Relaxed structures from a DFT study of Se on Ge's site at the perfect screw dislocation in Ge (Fd-3m)

They can include metastable forms and reference structures, such as a clean host or a free molecule. Learned potentials proposed many of the starting structures, and made any amorphous part.

The defect in the dipole's cell (Ge575Se, charge -2), relaxed in r2SCAN:
576
Lattice="21.2816 -19.7002 2.0054 20.7081 19.7002 -2.014 0 0 16.0607" pbc="T T T"
Ge 30.174 10.251 -1.013
Ge 27.841 9.476 -0.776
Ge 13.865 6.906 -0.654
Ge 13.871 9.365 -0.716
Ge 25.519 6.199 -0.567
Ge 16.188 10.209 -0.578
Ge 23.176 10.288 -0.568
Ge 25.491 13.591 -0.61
Ge 18.554 6.137 -0.485
Ge 20.867 6.984 -0.476
Ge 20.859 9.443 -0.519
Ge 16.186 12.669 -0.546
Ge 23.171 12.749 -0.516
Ge 18.501 13.51 -0.469
Ge 18.585 3.68 -0.335
Ge 18.476 15.969 -0.329
Ge 20.781 16.825 -0.311
Ge 20.715 19.28 -0.056
Ge 16.448 0.378 -0.028
Ge 40.803 0.405 0.005
Ge 14.19 -0.477 0.055
Ge 5.84 0.479 0.099
Ge 25.776 -3.628 0.414
Ge 14.117 -2.94 0.371
Ge 5.711 2.926 0.378
Ge 36.055 3.619 0.377
Ge 33.73 2.763 0.513
Ge 28.127 -2.811 0.594
Ge 8.043 3.673 0.625
Ge 11.827 -6.297 0.74
Ge 11.838 -3.877 0.658
Ge 8.046 6.153 0.735
Ge 30.457 -6.959 0.895
Ge 31.354 6.957 0.87
Ge 31.358 9.419 0.942
Ge 30.462 -9.428 0.963
Ge 10.36 9.422 1.017
Ge 9.473 -6.99 1.076
Ge 10.361 6.955 1.094
Ge 32.764 -6.133 1.238
Ge 29.013 6.223 1.192
Ge 12.694 10.203 1.24
Ge 29.005 3.782 1.298
Ge 26.677 10.289 1.28
Ge 26.678 12.758 1.344
Ge 32.75 -3.64 1.373
Ge 7.069 -2.77 1.436
Ge 12.752 2.796 1.409
Ge 15.051 6.104 1.401
Ge 17.363 9.402 1.444
Ge 24.35 9.473 1.421
Ge 15.01 13.49 1.448
Ge 22.04 6.169 1.538
Ge 17.37 6.942 1.494
Ge 24.355 7.013 1.455
Ge 19.68 10.245 1.487
Ge 19.671 12.703 1.531
Ge 21.985 13.549 1.516
Ge 4.757 -3.639 1.566
Ge 35.096 -2.934 1.591
Ge 26.703 2.916 1.583
Ge 15.07 3.643 1.559
Ge 10.756 -0.571 1.676
Ge 19.761 2.857 1.706
Ge 22.066 3.709 1.681
Ge 21.953 16.006 1.663
Ge 34.926 -0.493 1.881
Ge 17.541 -0.454 2.04
Ge 24.443 -0.387 1.995
Ge 2.29 0.44 1.987
Ge 12.972 0.369 1.972
Ge 19.842 0.403 1.987
Ge 37.261 0.372 1.984
Ge 26.732 0.471 2.001
Ge 6.971 -0.34 2.13
Ge 20.037 -16.84 2.269
Ge 22.342 -15.983 2.291
Ge 22.249 -3.692 2.305
Ge 17.596 -2.912 2.275
Ge 37.24 2.822 2.34
Ge 22.32 -13.524 2.43
Ge 19.958 -6.998 2.437
Ge 15.29 -3.759 2.379
Ge 24.557 -2.836 2.358
Ge 4.541 3.745 2.39
Ge 17.65 -12.767 2.469
Ge 24.634 -12.679 2.514
Ge 17.647 -10.305 2.522
Ge 24.635 -10.219 2.546
Ge 19.964 -9.459 2.479
Ge 15.301 -6.216 2.52
Ge 22.274 -6.15 2.453
Ge 15.328 -13.612 2.557
Ge 26.961 -6.91 2.632
Ge 10.626 -2.9 2.604
Ge 12.983 -9.506 2.725
Ge 26.951 -9.371 2.689
Ge 12.988 -7.053 2.734
Ge 32.497 3.591 2.655
Ge 29.297 -6.104 2.843
Ge 29.339 -3.625 2.753
Ge 9.199 3.008 2.757
Ge 32.528 6.068 2.799
Ge 30.082 0.339 2.993
Ge 9.103 0.598 3.049
Ge 30.177 10.257 3.005
Ge 33.975 -7.04 3.24
Ge 8.302 -6.129 3.153
Ge 30.18 2.8 3.194
Ge 11.548 6.113 3.171
Ge 8.319 -3.657 3.284
Ge 11.548 3.643 3.32
Ge 27.852 6.993 3.265
Ge 13.866 9.397 3.299
Ge 27.85 9.46 3.256
Ge 31.636 -2.834 3.439
Ge 13.872 6.932 3.364
Ge 16.19 10.215 3.434
Ge 23.17 10.281 3.444
Ge 25.485 13.58 3.391
Ge 18.545 6.13 3.527
Ge 25.523 6.195 3.455
Ge 20.86 6.977 3.534
Ge 20.854 9.437 3.492
Ge 16.183 12.672 3.464
Ge 23.166 12.74 3.495
Ge 18.497 13.518 3.545
Ge 36.275 -3.751 3.596
Ge 3.549 -2.837 3.633
Ge 16.264 2.818 3.626
Ge 25.54 3.739 3.595
Ge 38.585 -2.91 3.698
Ge 23.236 2.892 3.71
Ge 18.574 3.67 3.674
Ge 18.475 15.978 3.685
Ge 20.779 16.828 3.706
Ge 38.521 -0.451 3.93
Ge 3.384 -0.391 3.983
Ge 21.017 -0.421 4.017
Ge 27.983 -0.332 4.04
Ge 33.915 0.344 4.042
Ge 16.308 0.37 3.992
Ge 23.306 0.437 3.986
Ge 40.827 0.403 3.984
Ge 20.699 19.282 3.979
Ge 13.99 -0.495 4.103
Ge 5.639 0.465 4.077
Ge 23.519 -16.806 4.271
Ge 18.85 -16.033 4.307
Ge 18.765 -3.732 4.299
Ge 21.072 -2.877 4.279
Ge 21.142 -12.724 4.447
Ge 18.788 -6.192 4.438
Ge 25.743 -3.654 4.436
Ge 14.116 -2.943 4.384
Ge 5.709 2.926 4.393
Ge 36.055 3.637 4.413
Ge 18.826 -13.572 4.455
Ge 25.806 -13.498 4.525
Ge 21.136 -10.264 4.49
Ge 16.473 -9.498 4.546
Ge 23.454 -9.421 4.537
Ge 16.473 -7.036 4.515
Ge 23.448 -6.96 4.488
Ge 31.705 -0.543 4.528
Ge 14.148 -12.809 4.617
Ge 25.764 -6.116 4.592
Ge 11.784 -3.692 4.634
Ge 28.042 -2.778 4.592
Ge 33.744 2.778 4.559
Ge 28.128 -12.683 4.698
Ge 14.157 -10.349 4.683
Ge 28.13 -10.226 4.713
Ge 11.782 -6.172 4.741
Ge 7.988 3.859 4.679
Ge 8.002 6.279 4.765
Ge 30.47 -6.986 4.911
Ge 31.348 6.932 4.871
Ge 30.459 -9.446 4.975
Ge 10.366 9.425 5.034
Ge 31.353 9.4 4.951
Ge 9.467 -6.977 5.1
Ge 10.357 6.966 5.104
Ge 32.827 -6.303 5.249
Ge 29.035 6.116 5.225
Ge 32.844 -3.887 5.339
Ge 29.045 3.629 5.289
Ge 12.7 10.195 5.29
Ge 26.662 10.306 5.284
Ge 7.075 -2.809 5.415
Ge 15.048 6.091 5.415
Ge 24.343 9.472 5.435
Ge 26.662 12.765 5.357
Ge 12.763 2.757 5.452
Ge 17.367 6.937 5.51
Ge 24.346 7.013 5.466
Ge 17.362 9.399 5.458
Ge 19.681 10.245 5.5
Ge 19.674 12.706 5.541
Ge 15.023 13.475 5.473
Ge 21.99 13.554 5.527
Ge 4.759 -3.658 5.567
Ge 35.116 -2.944 5.617
Ge 26.706 2.906 5.61
Ge 15.077 3.623 5.577
Ge 22.032 6.171 5.551
Ge 9.069 0.552 5.692
Ge 19.751 2.858 5.717
Ge 22.056 3.712 5.69
Ge 21.962 16.015 5.675
Ge 35.189 -0.482 5.928
Ge 17.539 -0.458 6.001
Ge 6.853 -0.386 5.994
Ge 24.456 -0.395 6.041
Ge 19.824 0.402 5.97
Ge 37.444 0.372 6.009
Ge 26.747 0.46 5.97
Ge 12.856 0.325 6.133
Ge 2.29 0.439 6.05
Ge 20.04 -16.844 6.275
Ge 22.346 -15.994 6.299
Ge 22.239 -3.694 6.326
Ge 17.587 -2.913 6.281
Ge 37.276 2.818 6.346
Ge 22.323 -13.534 6.442
Ge 15.284 -3.765 6.398
Ge 24.545 -2.843 6.379
Ge 4.539 3.743 6.401
Ge 17.651 -12.76 6.488
Ge 24.638 -12.69 6.529
Ge 17.647 -10.301 6.54
Ge 19.963 -9.457 6.497
Ge 19.955 -6.998 6.458
Ge 15.299 -6.223 6.527
Ge 22.269 -6.152 6.471
Ge 15.334 -13.604 6.587
Ge 24.63 -10.233 6.56
Ge 26.951 -6.955 6.636
Ge 9.199 2.878 6.626
Ge 12.974 -9.507 6.709
Ge 26.956 -9.419 6.697
Ge 12.978 -7.045 6.697
Ge 29.276 -3.675 6.7
Ge 32.506 3.616 6.688
Ge 29.277 -6.141 6.845
Ge 10.626 -3.026 6.764
Ge 32.521 6.092 6.819
Ge 30.172 10.249 7.012
Ge 31.788 -0.656 7.083
Ge 10.727 -0.616 7.059
Ge 8.281 -6.126 7.174
Ge 11.528 6.104 7.181
Ge 27.83 7.025 7.226
Ge 27.838 9.477 7.245
Ge 33.988 -7.055 7.309
Ge 8.278 -3.659 7.327
Ge 31.635 -3.066 7.28
Ge 30.189 2.853 7.336
Ge 11.509 3.632 7.303
Ge 13.875 9.357 7.32
Ge 13.867 6.9 7.379
Ge 25.488 13.596 7.413
Ge 18.551 6.139 7.543
Ge 25.516 6.2 7.464
Ge 20.856 9.445 7.509
Ge 16.191 10.202 7.453
Ge 23.172 10.291 7.458
Ge 16.193 12.661 7.484
Ge 23.168 12.751 7.512
Ge 36.296 -3.769 7.607
Ge 3.567 -2.837 7.637
Ge 25.527 3.745 7.601
Ge 20.864 6.986 7.55
Ge 18.505 13.507 7.563
Ge 38.595 -2.914 7.725
Ge 16.279 2.826 7.651
Ge 23.222 2.894 7.718
Ge 18.582 3.681 7.692
Ge 18.485 15.966 7.702
Ge 20.787 16.824 7.721
Ge 33.905 0.311 7.918
Ge 38.557 -0.459 7.994
Ge 3.521 -0.388 8.005
Ge 20.955 -0.422 8.028
Ge 27.842 -0.397 8.048
Ge 16.448 0.379 7.999
Ge 23.243 0.438 7.981
Ge 40.831 0.406 8.026
Ge 20.725 19.279 7.976
Ge 14.19 -0.476 8.083
Ge 5.837 0.481 8.127
Ge 23.514 -16.804 8.294
Ge 18.871 -16.023 8.32
Ge 18.751 -3.728 8.314
Ge 21.054 -2.877 8.293
Ge 30.065 0.538 8.319
Ge 25.744 -3.666 8.443
Ge 14.117 -2.94 8.4
Ge 5.709 2.926 8.408
Ge 36.075 3.623 8.412
Ge 18.838 -13.566 8.467
Ge 25.808 -13.5 8.548
Ge 21.151 -12.721 8.458
Ge 21.141 -10.263 8.502
Ge 16.463 -7.035 8.533
Ge 23.449 -6.962 8.502
Ge 18.777 -6.188 8.453
Ge 33.767 2.748 8.541
Ge 14.143 -12.784 8.634
Ge 16.47 -9.494 8.563
Ge 23.457 -9.42 8.551
Ge 25.769 -6.127 8.598
Ge 28.061 -2.822 8.601
Ge 14.143 -10.315 8.697
Ge 11.838 -3.878 8.686
Ge 8.042 3.672 8.655
Ge 28.123 -12.666 8.765
Ge 28.126 -10.213 8.759
Ge 11.826 -6.298 8.768
Ge 8.046 6.15 8.766
Ge 30.467 -6.98 8.918
Ge 31.35 6.968 8.891
Ge 30.464 -9.444 8.993
Ge 31.357 9.428 8.969
Ge 9.472 -6.991 9.102
Ge 10.362 6.95 9.127
Ge 10.361 9.415 9.05
Ge 28.994 6.275 9.218
Ge 32.796 -6.211 9.272
Ge 28.982 3.852 9.274
Ge 12.7 10.184 9.285
Ge 26.67 10.306 9.295
Ge 32.807 -3.75 9.371
Ge 12.752 2.796 9.44
Ge 15.051 6.104 9.437
Ge 24.346 9.481 9.448
Ge 26.674 12.769 9.367
Ge 7.066 -2.766 9.463
Ge 17.37 6.942 9.527
Ge 24.347 7.022 9.478
Ge 17.364 9.401 9.479
Ge 19.68 10.245 9.519
Ge 15.02 13.474 9.483
Ge 21.985 13.549 9.548
Ge 4.753 -3.636 9.593
Ge 35.127 -2.957 9.618
Ge 26.702 2.925 9.608
Ge 15.07 3.642 9.591
Ge 22.034 6.174 9.567
Ge 19.672 12.703 9.565
Ge 10.755 -0.57 9.703
Ge 19.753 2.86 9.736
Ge 22.056 3.714 9.706
Ge 21.953 16.007 9.698
Ge 35.071 -0.508 9.897
Ge 24.374 -0.395 10.031
Ge 2.296 0.441 10.019
Ge 12.972 0.369 10.001
Ge 19.823 0.406 10.026
Ge 37.36 0.37 10.013
Ge 26.633 0.464 9.954
Ge 17.529 -0.454 10.075
Ge 6.967 -0.338 10.16
Ge 20.047 -16.84 10.294
Ge 22.348 -15.982 10.319
Ge 22.233 -3.697 10.335
Ge 17.592 -2.911 10.307
Ge 15.287 -3.758 10.411
Ge 24.536 -2.843 10.379
Ge 37.273 2.822 10.362
Ge 4.542 3.747 10.421
Ge 22.322 -13.524 10.459
Ge 17.656 -12.764 10.5
Ge 24.635 -12.681 10.544
Ge 19.964 -9.459 10.509
Ge 19.955 -7 10.468
Ge 22.268 -6.154 10.482
Ge 15.338 -13.61 10.588
Ge 17.649 -10.304 10.553
Ge 24.634 -10.222 10.575
Ge 15.3 -6.214 10.551
Ge 10.626 -2.899 10.632
Ge 26.95 -9.379 10.718
Ge 26.957 -6.921 10.655
Ge 29.311 -3.656 10.727
Ge 32.556 3.652 10.658
Ge 12.983 -9.5 10.755
Ge 12.988 -7.049 10.764
Ge 9.198 3.008 10.789
Ge 32.545 6.116 10.822
Ge 29.295 -6.127 10.858
Ge 30.079 0.614 10.927
Ge 30.176 10.27 11.031
Ge 9.101 0.597 11.078
Ge 8.3 -6.125 11.179
Ge 30.203 3.023 11.192
Ge 11.548 6.112 11.205
Ge 33.988 -7.065 11.288
Ge 8.317 -3.654 11.31
Ge 27.826 7.055 11.27
Ge 13.867 9.395 11.345
Ge 27.837 9.504 11.279
Ge 31.639 -2.938 11.364
Ge 11.548 3.642 11.352
Ge 13.872 6.93 11.404
Ge 25.487 13.58 11.423
Ge 25.515 6.212 11.478
Ge 20.855 9.438 11.525
Ge 16.191 10.212 11.472
Ge 23.171 10.283 11.475
Ge 16.184 12.67 11.504
Ge 23.167 12.742 11.527
Ge 36.291 -3.77 11.624
Ge 25.523 3.755 11.601
Ge 18.544 6.131 11.56
Ge 20.859 6.979 11.566
Ge 18.498 13.516 11.582
Ge 38.596 -2.915 11.733
Ge 3.549 -2.837 11.665
Ge 16.263 2.818 11.659
Ge 23.225 2.9 11.735
Ge 18.573 3.672 11.707
Ge 18.473 15.976 11.725
Ge 20.777 16.828 11.743
Ge 27.972 -0.339 11.898
Ge 38.559 -0.457 11.975
Ge 3.382 -0.391 12.018
Ge 16.303 0.371 12.029
Ge 23.285 0.446 12.022
Ge 34.026 0.37 11.981
Ge 40.852 0.403 12.026
Ge 20.699 19.281 12.027
Ge 31.809 -0.586 12.144
Ge 13.986 -0.492 12.137
Ge 21.003 -0.418 12.057
Ge 5.637 0.467 12.111
Ge 23.521 -16.805 12.302
Ge 18.873 -16.027 12.336
Ge 18.765 -3.729 12.332
Ge 21.071 -2.873 12.312
Ge 25.745 -3.636 12.449
Ge 14.115 -2.94 12.416
Ge 5.708 2.928 12.426
Ge 36.087 3.646 12.429
Ge 18.837 -13.567 12.485
Ge 21.151 -12.717 12.478
Ge 21.142 -10.257 12.52
Ge 16.477 -7.028 12.546
Ge 23.455 -6.95 12.516
Ge 18.791 -6.187 12.469
Ge 25.807 -13.497 12.556
Ge 14.167 -12.785 12.642
Ge 16.481 -9.487 12.576
Ge 23.461 -9.413 12.567
Ge 25.775 -6.104 12.615
Ge 28.061 -2.77 12.577
Ge 33.779 2.79 12.551
Ge 28.129 -12.682 12.729
Ge 14.166 -10.33 12.713
Ge 28.13 -10.225 12.744
Ge 11.783 -3.687 12.665
Ge 7.987 3.861 12.711
Ge 11.782 -6.166 12.771
Ge 8.002 6.282 12.797
Ge 30.466 -6.984 12.936
Ge 31.357 6.966 12.894
Ge 30.46 -9.444 13.005
Ge 31.357 9.426 12.98
Ge 9.467 -6.967 13.128
Ge 10.357 6.972 13.136
Ge 10.363 9.433 13.067
Ge 28.988 3.766 13.238
Ge 29.02 6.221 13.226
Ge 32.818 -6.286 13.272
Ge 12.691 10.219 13.324
Ge 26.661 10.312 13.324
Ge 32.827 -3.859 13.357
Ge 7.076 -2.809 13.446
Ge 15.05 6.088 13.45
Ge 26.662 12.769 13.394
Ge 12.763 2.757 13.486
Ge 17.368 6.937 13.544
Ge 24.346 7.016 13.497
Ge 17.364 9.399 13.493
Ge 24.344 9.475 13.467
Ge 19.683 10.244 13.533
Ge 15.013 13.487 13.505
Ge 4.76 -3.658 13.599
Ge 35.116 -2.949 13.628
Ge 26.694 2.947 13.613
Ge 15.078 3.621 13.611
Ge 22.033 6.173 13.583
Ge 19.677 12.704 13.576
Ge 21.993 13.553 13.561
Ge 9.07 0.553 13.723
Ge 19.752 2.859 13.749
Ge 22.056 3.715 13.722
Ge 21.963 16.013 13.709
Ge 35.187 -0.488 13.932
Ge 26.827 0.501 13.906
Ge 17.54 -0.456 14.038
Ge 6.854 -0.386 14.025
Ge 24.511 -0.376 14.039
Ge 19.824 0.404 14.01
Ge 37.444 0.375 14.035
Ge 2.29 0.437 14.091
Ge 12.854 0.325 14.167
Ge 20.05 -16.843 14.309
Ge 22.353 -15.991 14.333
Ge 17.589 -2.91 14.314
Ge 15.286 -3.761 14.43
Ge 22.255 -3.68 14.355
Ge 24.568 -2.824 14.404
Ge 37.275 2.821 14.377
Ge 4.539 3.745 14.434
Ge 22.328 -13.53 14.474
Ge 17.662 -12.752 14.517
Ge 19.971 -9.448 14.527
Ge 19.965 -6.989 14.488
Ge 22.282 -6.14 14.5
Ge 15.344 -13.593 14.611
Ge 24.641 -12.684 14.56
Ge 17.655 -10.293 14.569
Ge 24.634 -10.226 14.591
Ge 15.302 -6.217 14.558
Ge 12.98 -9.493 14.738
Ge 26.959 -9.41 14.728
Ge 12.981 -7.035 14.727
Ge 26.954 -6.943 14.664
Ge 29.265 -3.661 14.705
Ge 31.791 -0.607 14.709
Ge 9.199 2.879 14.656
Ge 32.552 3.648 14.671
Ge 10.627 -3.024 14.797
Ge 32.524 6.122 14.843
Ge 29.278 -6.131 14.871
Ge 10.725 -0.614 15.094
Ge 8.282 -6.126 15.208
Ge 30.178 3.072 15.231
Ge 11.527 6.107 15.211
Ge 33.969 -7.019 15.348
Ge 31.593 -2.987 15.27
Ge 11.509 3.634 15.334
Ge 27.835 7.022 15.276
Ge 8.279 -3.658 15.358
Ge 36.273 -3.756 15.642
Ge 25.532 3.743 15.636
Ge 3.57 -2.84 15.672
Ge 16.282 2.824 15.683
Ge 23.228 2.894 15.746
Ge 38.578 -2.909 15.758
Ge 33.838 0.347 15.867
Se 30.115 0.677 15.937
Ge 38.516 -0.455 16.043
Ge 3.525 -0.39 16.041
Ge 27.83 -0.385 16.043
Ge 23.298 0.44 16.005
Ge 20.993 -0.418 16.051
Ge 23.515 -16.803 16.329
Ge 18.762 -3.723 16.343
Ge 21.069 -2.872 16.324
Ge 18.872 -16.021 16.351
Ge 18.84 -13.563 16.498
Ge 21.154 -12.715 16.489
Ge 21.147 -10.255 16.533
Ge 23.464 -6.944 16.533
Ge 18.783 -6.183 16.483
Ge 25.81 -13.496 16.58
Ge 16.475 -9.489 16.592
Ge 23.466 -9.408 16.582
Ge 16.468 -7.029 16.562
Ge 25.788 -6.101 16.631
Ge 14.151 -12.773 16.659
Ge 14.147 -10.305 16.725
Ge 28.123 -12.66 16.796
Ge 28.127 -10.205 16.79
